* Y3HfZr2P6 in C2/m, no. 12: vdW-DF-cx (remark: doubtful: it includes the strain energy of another functional's geometry) ΔH_mix relative to YHfP2 (R-3m) and YZrP2 (R-3m) -0.27 meV/atom